TiS in P6̄m2 was studied in Meep, on r2SCAN, where its wire-grid polarisation extinction ratio for 365 nm light equals 21.6 dB and its WGP transmittance at 365 nm equals 65 %.
Within Meep, on r2SCAN+rVV10 with the gap of HSE06, luzonite-type In₃GaAs₄ in P4̄3m is found to have a wire-grid polarisation extinction ratio for 365 nm light of 23.7 dB and a WGP transmittance at 365 nm of 68 %.
Within Meep, on PBEsol, ScCu₄Hg in F4̄3m (gap: HSE06, wavelength: 365, period: 100, width: 30, height: 150) is found to have a wire-grid polarisation extinction ratio for 365 nm light of 26.2 dB and a WGP transmittance at 365 nm of 66 %.
Ti2CO in I41/amd was studied in Meep, on r2SCAN, where its wire-grid polarisation extinction ratio for 365 nm light equals 13.5 dB and its WGP transmittance at 365 nm equals 72 %.
Within Meep, on r2SCAN, VPd₆Al in P4/mmm is found to have a wire-grid polarisation extinction ratio for 365 nm light of 28.6 dB and a WGP transmittance at 365 nm of 69 %.
Ba7Al4Ge9 in Fmm2 was studied in Meep, on r2SCAN, where its wire-grid polarisation extinction ratio for 365 nm light equals 28.9 dB and its WGP transmittance at 365 nm equals 65 %.
Within Meep, on r2SCAN, Sc₃Se₄ in Cmmm is found to have a wire-grid polarisation extinction ratio for 365 nm light of 15.6 dB and a WGP transmittance at 365 nm of 71 %.
CoNiSi₄ in R3̄m was studied in Meep, on r2SCAN, where its wire-grid polarisation extinction ratio for 365 nm light equals 36.2 dB and its WGP transmittance at 365 nm equals 63 %.